Simulation summary

## Na3OCl (Pm-3m), Se substituting for Cl, 1 in 8
r2SCAN+rVV10 results
total spin moment per cell: 1 Bohr magnetons
max. atomic spin moment ms: 0.135 Bohr magnetons

## Al₅PSbAs₃ (P1, #1), neutral point defect V_{As} (site 1 of 3), 30-atom cell
HSE06 hybrid DFT results
remark: doubtful
total spin moment per cell: 0.000 Bohr magnetons
max. atomic spin moment ms: 0.000 Bohr magnetons